Computed values

1. clean TiN(100) surface, H2 adsorbed on a full inhibitor layer of (dimethylamino)dimethyl(octyl)silane (bound by SiMe2(nOct)(NMe2) → SiC12H28N* + ½ H2; 1.1 per nm²), A = 1.78 nm² per cell: r2SCAN+rVV10 (remark: the reference surface relaxed to a lower form) change in the cell's dipole moment on adsorption (positive if its positive end points outward) 0.04 e Å, work function change ΔΦ on adsorption -0.04 eV, adsorption-energy ZPE correction 0.14 eV, harmonic-limit adsorption entropy at 250 °C, 1 bar -110 J/(mol K)
2. methylated amorphous SiO2 with 2.8 Si-CH3/nm² and 1.4 OH/nm² (model of SiOCH), reaction O-H* + Ir(MeCp)(chd) → O-Ir(MeCp)(chd·H)* (Ir(MeCp)(chd) = (1,3-cyclohexadiene)(methylcyclopentadienyl)iridium), A = 1.45 nm² per cell: HSE06-D3(BJ)//r2SCAN+rVV10 (remark: not checked against measurements; one patch of a glass that a learned potential made; the slab may have a lower form) E(adsorbed products) − E(separated reactants) -0.56 eV
3. bare W(110), reaction HfCl4 → HfCl3* + Cl* at a full inhibitor layer of acetone (bound by acetone → C3H5O* + ½ H2; 4.7 per nm²), 1.48 nm² cell, gas at 10 Pa: transition-state theory on r2SCAN+rVV10 (remark: not checked against measurements; from a constrained structure, not a true saddle; the top may be a constrained point on the way into the layer; with estimated vibrations) log10 of the pre-exponential factor for the reaction from the adsorbed state in s⁻¹ at 250 °C 12.1, base-10 logarithm of the unimolecular rate constant from the adsorbed state in s⁻¹ at 250 °C 9.5
4. clean (0001) facet of Ru, reaction HfCl4 → HfCl4* (between the inhibitors) at a full inhibitor layer of (dimethylamino)dimethyl(octyl)silane (bound by SiMe2(nOct)(NMe2) → SiC12H28N* + ½ H2; 1.9 per nm²), A = 1.57 nm² per cell: optB88-vdW//r2SCAN+rVV10 (remark: not checked against measurements; the inhibitors move aside, over an unknown barrier; the top may be a constrained point on the way into the layer) transition-state level, with the zero of energy at the separated reactants -1.00 eV, reaction barrier from the adsorbed state -0.08 eV
5. aminated monoclinic HfO2(001), with 3.8 bridging NH2 and 3.8 bridging OH per nm², MoF6 adsorbed, 1.06 nm² cell: rev-vdW-DF2//r2SCAN+rVV10 (remark: not checked against measurements; includes a surface proton's move; the slab has a lower form) molecular E_ads, negative for exothermic adsorption -0.95 eV
6. Cu(100)(c(2×2))-Cl with Cl at θ = 0.5 in hollow sites of fourfold coordination, Mo(CO)6 adsorbed, A = 1.01 nm² per cell: transition-state theory on optB88-vdW//r2SCAN+rVV10 (remark: not checked against measurements) log10 of the rate coefficient for molecular desorption in s⁻¹ at 150 °C 11.9, log10 of the rate coefficient for molecular desorption in s⁻¹ at 250 °C 12.8
7. Mo(110), with half a layer of O in threefold hollows (2×1), reaction MoO2Cl2 → MoO2Cl* + Cl*, 1.12 nm² cell, gas at 10 Pa: transition-state theory on optB88-vdW//r2SCAN+rVV10 (remark: r2SCAN+rVV10 missed its lab check on sticking probabilities; a bond of the adsorbed molecule is much longer than in the gas; a lower path may exist; its electronic state is in doubt; other bonds change too; the path was followed in a higher electronic state) base-10 logarithm of the unimolecular rate constant from the adsorbed state in s⁻¹ at 250 °C 9.7
8. bare Ir(111), reaction [C4H9S]* + HfCl4 → Cl* + [C4H9S]HfCl3 at a full inhibitor layer of butanethiol (bound by BuSH → C4H9S* + ½ H2; 5.7 per nm²), 1.59 nm² cell: rev-vdW-DF2//r2SCAN+rVV10 (remark: not checked against measurements) E(adsorbed products) − E(separated reactants) 0.93 eV, ΔE_rxn (separated reactants → separated products) 1.47 eV
9. model native oxide of Mo: a-MoO3, 4.1 OH nm⁻², reaction Ru(EtCp)2 → C14H17Ru* + H* (by C-H scission; Ru(EtCp)2 = bis(ethylcyclopentadienyl)ruthenium) at a full inhibitor layer of acetic acid (bound by AcOH + OH* → C2H3O2* + H2O; 4.1 per nm²), 1.46 nm² supercell, gas pressure 10 Pa: transition-state theory on rev-vdW-DF2//r2SCAN+rVV10 (remark: not checked against measurements; a structure isn't fully relaxed; its electronic state is in doubt; one patch of a glass that a learned potential made; other bonds change too; the product can fall back, so it assumes a further step that takes 1 s; the reference layer relaxed to a lower form; with estimated vibrations) log₁₀ of the net reaction rate per surface site (s⁻¹) at 150 °C, side reactions ignored -14.6, log₁₀ of the net reaction rate per surface site (s⁻¹) at 250 °C, side reactions ignored -14.5, log₁₀ of the net reaction rate per surface site (s⁻¹) at 350 °C, side reactions ignored -14.3
10. β-Si3N4(0001) surface with 6.0 Cl atoms and 6.0 NH groups per nm², reaction N-H* + HfCl4 → N-HfCl3* + HCl, A = 1.50 nm² per cell: r2SCAN+rVV10 H–Cl separation at the saddle point for the bond that forms 1.35 Å, Hf–N separation at the saddle point for the bond that forms 2.78 Å, N–H separation at the saddle point for the bond that breaks 1.95 Å, lower bound on the saddle-point imaginary frequency 238 cm⁻¹
11. NH2/H-terminated Si(100)-(2×1) (one of each per dimer, all NH2 on the same side of the dimer row), reaction N-H* + Ru(dmbd)(CO)3 → N-Ru(CO)3(dmbd·H)* (Ru(dmbd)(CO)3 = tricarbonyl(2,3-dimethylbutadiene)ruthenium), 1.18 nm² supercell, gas pressure 10 Pa: transition-state theory on HSE06-D3(BJ)//r2SCAN+rVV10 (remark: r2SCAN+rVV10 missed its lab check on sticking probabilities; a lower path may exist; the product can fall back, so it assumes a further step that takes 1 s; with estimated vibrations) log₁₀ of the net reaction rate per surface site (s⁻¹) at 150 °C, side reactions ignored -21.0, log₁₀ of the net reaction rate per surface site (s⁻¹) at 250 °C, side reactions ignored -19.8, log₁₀ of the net reaction rate per surface site (s⁻¹) at 350 °C, side reactions ignored -19.0, log₁₀ of the net reaction rate per surface site (s⁻¹) at 450 °C, side reactions ignored -18.4
12. clean (0001) facet of Co, reaction HfCpCl3 → HfCl3* + C5H5* (HfCpCl3 = trichloro(cyclopentadienyl)hafnium), A = 0.84 nm² per cell: rev-vdW-DF2//r2SCAN+rVV10 (remark: r2SCAN+rVV10 missed its lab check on barriers; from a constrained structure, not a true saddle) reaction barrier from the adsorbed state 0.79 eV, transition-state level, with the zero of energy at the separated reactants -0.94 eV
13. amorphous WO3 with 4.1 OH per nm² (a model of tungsten's native oxide), carrying the product of O-H* + Ru(C6H6)(chd) → O-Ru(C6H6)(chd·H)*, reaction Ru(C6H6)(chd·H)* + H2 → RuH(C6H6)* + chd·H2, A = 1.46 nm² per cell: ωB97M-V//r2SCAN+rVV10 (remark: not checked against measurements; a lower path may exist; one patch of a glass that a learned potential made) reaction barrier from the adsorbed state 0.54 eV, transition-state level, with the zero of energy at the separated reactants 0.43 eV
14. bare NiSi(010), in the setting Pnma, whose b is the shortest axis, reaction HfCp(NMe2)3 → Hf(C5H5)(NMe2)2* + NMe2* (with further changes of bonds; HfCp(NMe2)3 = (cyclopentadienyl)tris(dimethylamido)hafnium), 1.13 nm² cell, gas at 10 Pa: transition-state theory on rev-vdW-DF2//r2SCAN+rVV10 (remark: this method missed its lab check on sticking probabilities; crowded by its periodic images; other bonds change too; the product can fall back, so it assumes a further step that takes 1 s; the slab has a lower form) log₁₀ of the net reaction rate per surface site (s⁻¹) at 150 °C, side reactions ignored -3.1, log₁₀ of the net reaction rate per surface site (s⁻¹) at 250 °C, side reactions ignored -4.3, log₁₀ of the net reaction rate per surface site (s⁻¹) at 350 °C, side reactions ignored -6.9, log₁₀ of the net reaction rate per surface site (s⁻¹) at 450 °C, side reactions ignored -8.8
15. disordered RuO2 layer on Ru(0001), with 3.8 OH per nm² (a model of ruthenium's native oxide), carrying the product of O-H* + MoOF4 → O-MoOF3* + HF, reaction MoOF3* + H2 → MoHF3(OH)*, A = 1.57 nm² per cell: r2SCAN+rVV10 (remark: one patch of a glass that a learned potential made) H–O separation at the saddle point for the bond that forms 1.20 Å, Mo–H separation at the saddle point for the bond that forms 1.92 Å, interatomic H–H distance at the TS for a bond that breaks 1.10 Å, lower bound on the saddle-point imaginary frequency 1551 cm⁻¹
16. wurtzite-type CoO(0001) surface with a bridging OH coverage of 5.7 nm⁻² (model of the native oxide of Co), reaction MoCl5 → MoCl4* + Cl* at a full inhibitor layer of butylphosphonic acid (bound by BuPO3H2 → PC4H10O3* + H*; 2.8 per nm²), less one molecule per cell,, A = 1.40 nm² per cell: optB88-vdW//r2SCAN+rVV10 (remark: not checked against measurements; from a constrained structure, not a true saddle; its electronic state is in doubt; this method nearly closes the oxide's gap) transition-state level, with the zero of energy at the separated reactants -1.94 eV, reaction barrier from the adsorbed state 0.09 eV, shift of the transition-state energy by the inhibitor, inhibited less uninhibited surface, each at its best site 2.02 eV
17. amorphous Al2O3 with 7.2×10¹⁴ OH/cm², MoCl5 adsorbed on a full inhibitor layer of benzoic acid (bound by PhCOOH + OH* → C7H5O2* + H2O; 4.5 per nm²), less one molecule per cell,, A = 1.11 nm² per cell: HSE06-D3(BJ)//r2SCAN+rVV10 (remark: not checked against measurements; one patch of a glass that a learned potential made; the slab has a lower form) molecular E_ads, negative for exothermic adsorption -0.88 eV
18. hydroxylated wurtzite ZnO(0001), with 5.6 bridging OH per nm², reaction MoO2Cl2 → MoO2Cl* + Cl* at a full inhibitor layer of aniline (bound by aniline + OH* → C6H6N* + H2O; 4.9 per nm²), 1.44 nm² cell, gas at 10 Pa: transition-state theory on r2SCAN+rVV10 (remark: not checked against measurements; from a constrained structure, not a true saddle; the polar slab has an unscreened field; with estimated vibrations) log10 of the pre-exponential factor for the reaction from the adsorbed state in s⁻¹ at 400 °C 11.1
19. hydroxylated (0001) face of hexagonal La2O3 at an areal OH density of 10.0 nm⁻², tetrakis(dimethylamido)hafnium adsorbed on a full inhibitor layer of butanethiol (bound by BuSH + OH* → C4H9S* + H2O; 5.8 per nm²), less one molecule per cell,, A = 1.20 nm² per cell: r2SCAN+rVV10 (remark: the slab has a lower form; the surface has many forms, and lower ones may exist) shortest H···H distance between the molecule and an inhibitor 2.10 Å, height of the precursor Hf atom above the topmost heavy atom of the undisturbed layer 2.0 Å, net Bader charge of the adsorbed molecule 0.02 e
20. bare C54-TiSi2(001) slab, reaction Hf(NMe2)4 → Hf(NMe2)3* + NMe2* (Hf(NMe2)4 = tetrakis(dimethylamido)hafnium) at a full inhibitor layer of (dimethylamino)trimethylsilane (bound by SiMe3(NMe2) → SiC3H9* + C2H6N*; 1.3 per nm²), less one molecule per cell,, 1.57 nm² supercell, gas pressure 10 Pa: transition-state theory on r2SCAN+rVV10 (remark: not checked against measurements; the slab has a lower form; with estimated vibrations) Arrhenius Ea of the reaction from the adsorbed state at 250 °C 0.62 eV, base-10 logarithm of the unimolecular rate constant from the adsorbed state in s⁻¹ at 250 °C 7.1
21. Si(110), with one H on each top Si atom versus methylated amorphous SiO2 (a model of SiOCH), with 2.8 Si-CH3 and 1.4 OH per nm², initial uptake of tricarbonyl(2,3-dimethylbutadiene)ruthenium with no inhibitor, precursor at 10 Pa: transition-state theory on ωB97M-V//r2SCAN+rVV10 (no better than guessing on published processes) (remark: r2SCAN+rVV10 missed its lab check on sticking probabilities; first steps on ideal surfaces, not a film's selectivity; one patch of a glass that a learned potential made; the limits are for a further step that takes 1 s or no time; the slab may have a lower form; this approach missed its lab check on selectivity; uptake on SiOCH may be too low) lower bound on log10 of the H:Si(110)-to-SiOCH uptake rate ratio (250 °C) -2.7, lower bound on log10 of the H:Si(110)-to-SiOCH uptake rate ratio (350 °C) -1.9, upper limit of the uptake-rate contrast in decades, H-terminated Si(110) over SiOCH, at 250 °C -1.1, upper limit of the uptake-rate contrast in decades, H-terminated Si(110) over SiOCH, at 350 °C 0.8
22. SiC (4H polytype, (0001) surface, one H bound to each top Si), reaction Si-H* + HfCp(NMe2)3 → Si-NMe2* + HfH(C5H5)(NMe2)2 (HfCp(NMe2)3 = (cyclopentadienyl)tris(dimethylamido)hafnium), A = 0.98 nm² per cell: r2SCAN+rVV10 (remark: on the hexagonally stacked one of this polytype's two terraces) Si–N separation at the saddle point for the bond that forms 1.95 Å, Hf–H separation at the saddle point for the bond that forms 2.43 Å, Si–H separation at the saddle point for the bond that breaks 1.95 Å, lower bound on the saddle-point imaginary frequency 131 cm⁻¹